crystal  case  theory  remark  segregation energy from an interstitial site in bulk TaN (negative if bound) [eV]
interstitial H at the (11-21) twin boundary in WC-type TaN  most stable interstitial site, one solute atom per 0.66 nm²  r2SCAN  not checked against measurements  -0.16